Formula; Symmetry; System; Method; Remark; Result; experimental value
TiAs; P63/mmc; (11-20) surface, 3.6 Å film; r2SCAN; doubtful: it includes the strain energy of another functional's geometry; surface energy 0.99 J/m²; -
orthorhombic CaCl2(001) surface; Pnnm, No. 58; 6.2-Å-thick slab; optB88-vdW; -; surface energy 0.61 J/m²; -
trigonal In3As2Sb; P3m1, No. 156; neutral indium-on-antimony antisite defect (In(Sb)), 24-atom cell, μi = μi(pure element); r2SCAN; doubtful: it includes the strain energy of another functional's geometry; formation energy 1.15 eV; -
hexagonal YAuSn(10-10) surface; P6_3mc, No. 186; 4.1-Å-thick slab; r2SCAN; -; density of states within about 0.2 eV of the Fermi level 0.881 states/eV per atom; -
orthorhombic LiCuHf2Se5; Cmcm, No. 63; ultrathin sheet, 1-layer slab; MACE-MPA-0+D3(BJ) (machine-learned potential); -; formation energy -1.04 eV per atom; -
CsGeBr2Cl; Cm; (010) surface, 8.0 Å film; PBE+D3(BJ); -; surface energy 0.23 J/m²; -
SiO2; Cc; (010) surface, 13.2 Å film; BLYP+D3(BJ); -; electron affinity 4.71 eV; SiO2 (amorphous): electron affinity = 0.9 eV (298 K)
trigonal CuSi2P3(11-20) surface; P3m1, No. 156; 7.5-Å-thick slab; PBE+D4; doubtful: it includes the strain energy of another functional's geometry; surface energy 0.85 J/m²; -
Si3Ge5; P-43m; -; GFN1-xTB (tight binding); -; "shear modulus (Hill average) 37.71 GPa; Young's modulus (Hill average) 96.70 GPa; energy of mixing from Ge and Si in the Fd-3m structure -46.41 meV/atom; Poisson's ratio (Hill average) 0.282; Vickers hardness (empirical estimate) 5.695 GPa; longitudinal speed of sound in a polycrystal 5.598 km/s"; -
monoclinic ordered Sb2Se1.5Te1.5; C2/m, No. 12; -; SevenNet-l3i5+D3(BJ) (machine-learned potential); without LO-TO splitting; highest zone-center phonon frequency 193 cm⁻¹; -
YIn3N4; Cmmm; -; revTPSS; -; volume 13.2 Å³ per atom; -
trigonal ordered Mg0.5Cd0.5Te(11-20) surface; P3m1, No. 156; 6.9-Å-thick slab; r2SCAN; -; ionization potential 5.88 eV; -